Formula & Symmetry & Case & Method & Remark & Result \\
\hline
rutile (TiO2) & - & Au(Ti) center, spin-polarized, total moment 0 μB at charge state -1 and 1 μB at charge state -2 & DFT (r2SCAN) & depends on the cell's size; the host also self-traps holes; a lower state was found; such barriers missed their lab check, and real ones can be far lower & classical thermal barrier for hole capture from the 1D configuration-coordinate model, starting charge state -2 0.16 eV; nonradiative hole capture barrier in the Marcus approximation, charge state -2 before capture 0.21 eV \\
ZrN & Fm-3m & in biaxial tension in (111), equal strains in the plane, free along its normal & DFT (PBEsol) & past the first instability in r2SCAN & average biaxial true stress at 19% equibiaxial strain 42.6 GPa; average biaxial true stress at 20% equibiaxial strain -1.49 GPa \\
GaAs & - & Fe(i) center, total magnetic moment 4 μB for q = +2 and 3 μB for q = +1, metastable configuration at q = +1 & DFT (r2SCAN) & - & generalised configuration coordinate offset ΔQ between the +2 and +1 charge states 2.31 amu^½ Å; maximum ionic displacement between the +2 and +1 charge states 0.16 Å \\
Pt & Fm-3m & solute Fe on the (111) surface, unreconstructed, with the B step (close-packed, with a triangular microfacet), on the vicinal (332) surface with terraces 12.8 Å wide, one Fe per 8.3 Å of step, with Fe as an adatom on the terrace, in an hcp hollow & DFT (PBEsol) & - & vertical distance above the unrelaxed terrace plane 1.75 Å; shortest Fe-Pt interatomic distance 2.37 Å \\
fluorinated monoclinic ZrO2(001), with 7.5 bridging F per nm², after replacing 3.7 O per nm² by 2 F each & - & reaction O(surface) + F2(g) → 2 F(surface) + 1/2 O2(g), surface unit cell of 1.07 nm² & RPBE//r2SCAN+rVV10 & not checked against measurements & average ΔE of reaction over the coverage range from zero to the present coverage -4.22 eV \\
Zr in place of one Co atom 0.9 Å below the Co/Si-terminated CoSi(100) surface & - & Zr relaxes off the site & rev-vdW-DF2 & this method missed its lab check on pure metals; run without spin, though it may be magnetic; a host atom moved far off its site & segregation energy relative to the equivalent site 4.3 Å below the surface (negative if this site is favored) -3.11 eV \\
wurtzite GaN with Mg on 8.33% of the cation sites and Zr on 8.33% of the cation sites & - & (0001) film at -2% biaxial strain, one quasi-random Ga40Mg4Zr4N48 cell, lowest unconstrained path found for polarization reversal in 48 formula units & r2SCAN+rVV10 & not checked against measurements & polarization switching barrier 111.8 meV per formula unit \\
SiH3N(CH3)2(ads) → SiH2N(CH3)2(ads) + H(ads) on Si-terminated tetragonal MoSi2(112), C6H6-precovered at 1.8 nm⁻² & - & 1.65 nm² surface supercell & harmonic transition-state theory on optB88-vdW//rev-vdW-DF2 & the same calculation in rev-vdW-DF2 missed its lab check on clean surfaces' barriers; the barrier may be too high, as the path starts above the reactants' lowest state; any barrier to entering the layer is left out; may be too fast, as any rise to the separated fragments isn't counted & log10 of the reactive sticking coefficient at 300 °C, neglecting site blocking by the layer -3.4 \\